DFT results

According to PET-OMat-S (machine-learned potential), Hf₃Ru₂Ni (P4/mmm) has a C44 of 64.46 GPa, a VRH Poisson's ratio of 0.323, a polycrystalline longitudinal elastic wave velocity vl of 4.521 km s⁻¹, a transverse acoustic velocity vT in polycrystalline form of 2.310 km s⁻¹ and an elastic Debye temperature θD of 301.3 K.

According to r2SCAN meta-GGA, Nb₂MoRu (Fm3̄m) has a C44 of 84.55 GPa, a VRH Poisson's ratio of 0.302, a polycrystalline longitudinal elastic wave velocity vl of 6.298 km s⁻¹, a transverse acoustic velocity vT in polycrystalline form of 3.356 km s⁻¹ and an elastic Debye temperature θD of 441.2 K.

At the DFT (PBEsol) level, Pd₂P (Fm3̄m) shows a C44 of 47.57 GPa, a VRH Poisson's ratio of 0.396, a polycrystalline longitudinal elastic wave velocity vl of 5.141 km s⁻¹, a transverse acoustic velocity vT in polycrystalline form of 2.133 km s⁻¹ and an elastic Debye temperature θD of 291.2 K.

At the PET-OMat-S (machine-learned potential) level, ordered Sn₀.₂₅Ge₀.₁₂₅Si₀.₆₂₅ (R3m) shows a C44 of 36.79 GPa, a VRH Poisson's ratio of 0.246, a hardness (Vickers, empirical estimate) of 5.909 GPa, a polycrystalline longitudinal elastic wave velocity vl of 5.500 km s⁻¹, a transverse acoustic velocity vT in polycrystalline form of 3.190 km s⁻¹ and an elastic Debye temperature θD of 363.8 K.

At the SevenNet-0 (machine-learned potential) level, LiFe2IO6 (R3) shows a C44 of 27.63 GPa, a VRH Poisson's ratio of 0.292, a polycrystalline longitudinal elastic wave velocity vl of 4.581 km s⁻¹, a transverse acoustic velocity vT in polycrystalline form of 2.484 km s⁻¹ and an elastic Debye temperature θD of 362.9 K.

According to PET-OMat-S (machine-learned potential), W₂Ru₃Pt₃ (P6̄m2) has a C44 of 131.2 GPa, a VRH Poisson's ratio of 0.295, a polycrystalline longitudinal elastic wave velocity vl of 5.194 km s⁻¹, a transverse acoustic velocity vT in polycrystalline form of 2.798 km s⁻¹ and an elastic Debye temperature θD of 378.5 K.

At the PET-OMAD-S (machine-learned potential) level, SrAlPd₂Ga (I4̄m2) shows a C44 of 33.00 GPa, a VRH Poisson's ratio of 0.374, a polycrystalline longitudinal elastic wave velocity vl of 3.990 km s⁻¹, a transverse acoustic velocity vT in polycrystalline form of 1.792 km s⁻¹ and an elastic Debye temperature θD of 222.9 K.

According to PET-MAD-S 1.6 (machine-learned potential), Ti₃Mo₃RhCu (R3) has a C44 of 100.5 GPa, a VRH Poisson's ratio of 0.276, a polycrystalline longitudinal elastic wave velocity vl of 5.918 km s⁻¹, a transverse acoustic velocity vT in polycrystalline form of 3.294 km s⁻¹ and an elastic Debye temperature θD of 443.4 K.

According to SevenNet-l3i5 (machine-learned potential), Mn₃SnGe₂ (P6/mmm) has a C44 of 58.85 GPa, a VRH Poisson's ratio of 0.214, a polycrystalline longitudinal elastic wave velocity vl of 4.653 km s⁻¹, a transverse acoustic velocity vT in polycrystalline form of 2.806 km s⁻¹ and an elastic Debye temperature θD of 364.2 K.

According to PET-OMAD-S (machine-learned potential), YSc₄GaN₆ (P3̄m1) has a C44 of 100.7 GPa, a VRH Poisson's ratio of 0.253, a polycrystalline longitudinal elastic wave velocity vl of 8.222 km s⁻¹, a transverse acoustic velocity vT in polycrystalline form of 4.728 km s⁻¹ and an elastic Debye temperature θD of 695.5 K.

At the MACE-MPA-0+D3(BJ) (machine-learned potential) level, NaBa₂SbO (P4/mmm) shows a C44 of 30.68 GPa, a VRH Poisson's ratio of 0.231, a polycrystalline longitudinal elastic wave velocity vl of 3.901 km s⁻¹, a transverse acoustic velocity vT in polycrystalline form of 2.308 km s⁻¹ and an elastic Debye temperature θD of 249.9 K.

According to SevenNet-0 (machine-learned potential), Ni₃In₂Bi (P6̄m2) has a C44 of 22.86 GPa, a VRH Poisson's ratio of 0.392, a polycrystalline longitudinal elastic wave velocity vl of 3.921 km s⁻¹, a transverse acoustic velocity vT in polycrystalline form of 1.655 km s⁻¹ and an elastic Debye temperature θD of 211.3 K.

According to SevenNet-0 (machine-learned potential), SrCu3Zn2 (P6/mmm) has a C44 of 19.80 GPa, a VRH Poisson's ratio of 0.375, a polycrystalline longitudinal elastic wave velocity vl of 3.734 km s⁻¹, a transverse acoustic velocity vT in polycrystalline form of 1.670 km s⁻¹ and an elastic Debye temperature θD of 216.4 K.

According to MACE-MPA-0 (machine-learned potential), MgIn₂TiO₆ (R3) has a C44 of 62.19 GPa, a VRH Poisson's ratio of 0.302, a polycrystalline longitudinal elastic wave velocity vl of 6.471 km s⁻¹, a transverse acoustic velocity vT in polycrystalline form of 3.446 km s⁻¹ and an elastic Debye temperature θD of 503.8 K.

According to MACE-MPA-0+D3(BJ) (machine-learned potential), ZnGa₂SnN₄ (I4̄) has a C44 of 121.7 GPa, a VRH Poisson's ratio of 0.281, a polycrystalline longitudinal elastic wave velocity vl of 6.443 km s⁻¹, a transverse acoustic velocity vT in polycrystalline form of 3.554 km s⁻¹ and an elastic Debye temperature θD of 508.1 K.

According to optPBE-vdW, BaRhAsO₆ (P312) has a C44 of 34.47 GPa, a maximum local spin moment of 0.986 Bohr magnetons, a VRH Poisson's ratio of 0.321, a polycrystalline longitudinal elastic wave velocity vl of 5.394 km s⁻¹, a transverse acoustic velocity vT in polycrystalline form of 2.772 km s⁻¹ and an elastic Debye temperature θD of 377.0 K.

According to PET-OMAD-S (machine-learned potential), Zr₂Ta₂Pt (I4/mmm) has a C44 of 65.77 GPa, a VRH Poisson's ratio of 0.342, a polycrystalline longitudinal elastic wave velocity vl of 4.128 km s⁻¹, a transverse acoustic velocity vT in polycrystalline form of 2.022 km s⁻¹ and an elastic Debye temperature θD of 255.6 K.

According to MACE-MPA-0 (machine-learned potential), Sn₃GeSi₁₀ (R3m) has a C44 of 29.11 GPa, a VRH Poisson's ratio of 0.307, a hardness (Vickers, empirical estimate) of 4.962 GPa, a polycrystalline longitudinal elastic wave velocity vl of 5.757 km s⁻¹, a transverse acoustic velocity vT in polycrystalline form of 3.037 km s⁻¹ and an elastic Debye temperature θD of 352.3 K.

According to DFT (PBEsol), NiSnGe (F4̄3m) has a C44 of 24.04 GPa, an unscreened plasma energy averaged over polarisation directions of 6.207 eV, a (ρλ)_avg over directions of 10.90 10⁻¹⁶ Ω m², a VRH Poisson's ratio of 0.373, a polycrystalline longitudinal elastic wave velocity vl of 4.314 km s⁻¹ and a transverse acoustic velocity vT in polycrystalline form of 1.939 km s⁻¹.

According to MACE-MPA-0 (machine-learned potential), ZrPd₂Zn (I4/mmm) has a C44 of 70.51 GPa and a VRH Poisson's ratio of 0.360.

At the MACE-MPA-0 (machine-learned potential) level, ZrNb2CN2 (I4/mmm) shows a C44 of 8.10 GPa, a VRH Poisson's ratio of 0.405, a polycrystalline longitudinal elastic wave velocity vl of 7.005 km s⁻¹, a transverse acoustic velocity vT in polycrystalline form of 2.796 km s⁻¹ and an elastic Debye temperature θD of 415.9 K.

At the DFT-LDA level, ordered Mg₀.₂₅Hg₀.₇₅S (P4̄3m) shows a C44 of 22.63 GPa, a VRH Poisson's ratio of 0.394, a polycrystalline longitudinal elastic wave velocity vl of 3.626 km s⁻¹, a transverse acoustic velocity vT in polycrystalline form of 1.518 km s⁻¹ and an elastic Debye temperature θD of 176.3 K.

According to MACE-MPA-0 (machine-learned potential), Sr₂Cu₃Ge (R3̄m) has a C44 of 15.11 GPa, a VRH Poisson's ratio of 0.316, a polycrystalline longitudinal elastic wave velocity vl of 3.415 km s⁻¹, a transverse acoustic velocity vT in polycrystalline form of 1.770 km s⁻¹ and an elastic Debye temperature θD of 215.7 K.

According to SevenNet-0 (machine-learned potential), CuAlF₆ (R3̄) has a C44 of 43.59 GPa, a VRH Poisson's ratio of 0.100, a polycrystalline longitudinal elastic wave velocity vl of 4.815 km s⁻¹, a transverse acoustic velocity vT in polycrystalline form of 3.211 km s⁻¹ and an elastic Debye temperature θD of 452.0 K.

According to PET-OMat-S (machine-learned potential), Ni₂CuIn (I4/mmm) has a C44 of 80.01 GPa, a VRH Poisson's ratio of 0.326, a polycrystalline longitudinal elastic wave velocity vl of 4.862 km s⁻¹, a transverse acoustic velocity vT in polycrystalline form of 2.471 km s⁻¹ and an elastic Debye temperature θD of 348.1 K.

At the PET-MAD-S 1.6 (machine-learned potential) level, KTaN₂ (I4̄2d) shows a C44 of 17.57 GPa, a VRH Poisson's ratio of 0.320, a polycrystalline longitudinal elastic wave velocity vl of 3.841 km s⁻¹, a transverse acoustic velocity vT in polycrystalline form of 1.975 km s⁻¹ and an elastic Debye temperature θD of 249.1 K.

At the PET-OMat-S (machine-learned potential) level, RuRh₂Al₃ (P4/mmm) shows a C44 of 107.7 GPa, a VRH Poisson's ratio of 0.258, a polycrystalline longitudinal elastic wave velocity vl of 6.530 km s⁻¹, a transverse acoustic velocity vT in polycrystalline form of 3.730 km s⁻¹ and an elastic Debye temperature θD of 518.1 K.

According to AM05, Ni2As (Fm-3m) has a C44 of 60.68 GPa and a VRH Poisson's ratio of 0.433.

According to PET-OMat-S (machine-learned potential), Zn₅Al₂S₈ (I4̄m2) has a C44 of 43.81 GPa, a VRH Poisson's ratio of 0.269, a polycrystalline longitudinal elastic wave velocity vl of 5.367 km s⁻¹, a transverse acoustic velocity vT in polycrystalline form of 3.015 km s⁻¹ and an elastic Debye temperature θD of 364.4 K.

At the PET-OMat-S (machine-learned potential) level, Ta3W2V (P4/mmm) shows a C44 of 40.73 GPa, a VRH Poisson's ratio of 0.392, a polycrystalline longitudinal elastic wave velocity vl of 4.186 km s⁻¹, a transverse acoustic velocity vT in polycrystalline form of 1.768 km s⁻¹ and an elastic Debye temperature θD of 232.7 K.

According to PET-OMat-S (machine-learned potential), ordered AlP₀.₂₅As₀.₇₅ (P4̄m2) has a C44 of 52.83 GPa, a VRH Poisson's ratio of 0.257, a hardness (Vickers, empirical estimate) of 6.215 GPa, a polycrystalline longitudinal elastic wave velocity vl of 6.170 km s⁻¹, a transverse acoustic velocity vT in polycrystalline form of 3.529 km s⁻¹ and an elastic Debye temperature θD of 411.4 K.

At the GFN1-xTB (tight binding) level, Al4BP5 (R3m) shows a C44 of 35.46 GPa, a VRH Poisson's ratio of 0.298, a hardness (Vickers, empirical estimate) of 5.728 GPa, a polycrystalline longitudinal elastic wave velocity vl of 7.544 km s⁻¹, a transverse acoustic velocity vT in polycrystalline form of 4.048 km s⁻¹ and an elastic Debye temperature θD of 498.9 K.